First-principles data

zinc-blende AlP (F-43m); r2SCAN meta-GGA; calculated lowest direct band-gap energy E$_{dir}$ 3.950 eV [experimental value: smallest direct gap = 3.6 eV (cubic, 4.2 K, at Γ point)]
CHfNZr (P3m1, #156); PET-MAD-S 1.6 (machine-learned potential); elastic stiffness constant C$_{44}$ 105.3 GPa
ScGaO3 (C2/m); DFT (PBEsol); m$_{e}$* 0.43 mₑ
Al$_{2}$GaInN$_{4}$ (Cm, #8), (010) face, 4.8 Å film; DFT-LDA; calculated lowest direct band-gap energy E$_{dir}$ 1.018 eV
Al$_{2}$InLuO$_{6}$ (R3, #146); MACE-MPA-0 (machine-learned potential); modulus of rigidity (Hill average) 88.69 GPa; Young's modulus (Voigt–Reuss–Hill average) 223.5 GPa; maximum zone-centre phonon frequency ω$_{max}$ of the modelled cell 674.1 cm-1; mixing enthalpy with respect to R3c InAlO$_{3}$ and R3c LuAlO$_{3}$ 5.448 meV/atom; Hill-averaged Poisson ratio 0.260; polycrystalline P-wave velocity 6.276 km/s
ThPt2Si2 (Immm), neutral N interstitial, under -1.2% of biaxial strain in the (100) plane, 25-atom cell, from the pure elements; r2SCAN meta-GGA (remark: doubtful: it includes the strain energy of another functional's geometry); formation energy E$_{f}$ 1.19 eV
CaN$_{2}$Ru (R3m, #160), neutral point defect V$_{N}$ (4-fold site), 28-atom cell; DFT (PBE); density of states within about 0.4 eV of the Fermi energy 0.595 states/eV per atom
ScAgSn (P31m), In substituting for Sn (next to 6 Ag and 3 Sc), 1 in 9; r2SCAN meta-GGA; density of states within about 0.4 eV of the Fermi energy 0.292 states/eV per atom
Ge$_{2}$HfO$_{8}$Zr (C2, #5), point defect Al$_{Ge}$ (site 1 of 2), 1 in 4; r2SCAN meta-GGA; total spin moment per cell 1 μ_B; highest spin magnetic moment among all atomic sites 0.119 μ_B
BFe (Cmcm, #63); DFT (PBEsol) (remark: doubtful: it includes the strain energy of another functional's geometry); formation energy from the elements -0.43 eV/atom [experimental value: BFe (Pnma): formation enthalpy = -71.13 kJ/mol (298 K)]
Cs4AgAu3O4 (Fmm2); SevenNet-l3i5 (machine-learned potential); formation energy from the elements -0.84 eV/atom
Ag3Sn, (100) film, about 7 Å thick, with Cu for the outermost Ag; DFT (PBE); work function Φ 4.39 eV
TiCoSb (R3m), neutral Co-on-Sb antisite, under -2% of biaxial strain in the (111) plane (on the ordered crystal's own axes), 24-atom cell; PW91 (remark: doubtful: the moment doesn't fit the electron count, so bands are partly filled on this k-mesh); total spin moment per cell 1.485 μ_B; highest spin magnetic moment among all atomic sites 1.373 μ_B
t-HfO$_{2}$, (100) face, 5.4 Å film; rev-vdW-DF2; electron affinity 2.61 eV [experimental value: HfO2 (phase not stated): electron affinity = 2.7 eV]
Ga$_{4}$SSe$_{2}$Te (P3m1, #156), neutral point defect Ga$_{i}$, 48-atom cell, from the pure elements; optB88-vdW (remark: doubtful: it includes the strain energy of another functional's geometry); formation energy E$_{f}$ 1.69 eV
RuO2 (P42/mnm), (001) surface, 4.6 Å film; DFT (PBE); work function Φ 4.40 eV [experimental value: RuO2 (P42/mnm): work function = 5.1 eV]
ferroelectric LiTaO3 (R3c), (11-20) surface, 7.8 Å film; HSE06@PBE; calculated lowest direct band-gap energy E$_{dir}$ 4.876 eV [experimental value: bulk LiTaO3 (R3c): smallest direct gap = 4.9 eV (298 K)]
AgP$_{2}$ (P2$_{1}$/c, #14), (001) face, 7.1 Å film; DFT (PBEsol); E$_{surf}$ 1.12 J m⁻²
BaS$_{2}$Te (P$\bar{4}$2$_{1}$m, #113), (100) face, 10.8 Å film; r2SCAN meta-GGA; E$_{surf}$ 0.38 J m⁻²
TaNb3N4 (Pmm2), neutral N vacancy (next to 5 Nb and 1 Ta), 32-atom cell; DFT (PBEsol); mean outward displacement of first-shell atoms from the defect site 0.011 Å; largest host-atom relaxation distance 0.020 Å
FeB-type HfSi (Pnma), (100) surface, 10.3 Å film; r2SCAN meta-GGA; density of states within about 0.2 eV of the Fermi energy 0.481 states/eV per atom
FeSe (P4/nmm, #129), sheet, 3 layers; r2SCAN meta-GGA (remark: doubtful); density of states within about 0.2 eV of the Fermi energy 0.709 states/eV per atom
PdPtS$_{2}$Se$_{2}$ (P2$_{1}$/c, #14); HSE06@PBE; calculated largest energy gap near the Fermi level 1.094 eV; calculated ε(lowest unoccupied) − ε(highest occupied) 1.094 eV
C$_{3}$HfNbTa (Imm2, #44), (010) face, 4.5 Å film; rev-vdW-DF2; work function Φ 3.58 eV